Calculated properties

single H atom bound to the Rh(111) slab already carrying 2.5 C2H5C5H4 fragments per nm², periodic surface cell of 1.57 square nanometres | optB88-vdW//rev-vdW-DF2 (remark: the same calculation in rev-vdW-DF2 missed its lab check on clean surfaces) | reaction energy of formation from gaseous H<sub>2</sub>: -0.34 eV
F on O's site in amorphous In-Ga oxide (In:Ga = 1:1), at an O site originally bonded to Ga at 1.90 Å, Ga at 1.92 Å, In at 2.24 Å, Fermi level at the conduction band minimum, against ½F2 and ½O2 | HISS (remark: a learned potential made the glass; not checked against measurements; one site in one model; may include the glass's own relaxation) | E<sub>form</sub>, charge state +1: -0.43 eV | E<sub>form</sub>, charge state -1: 0.14 eV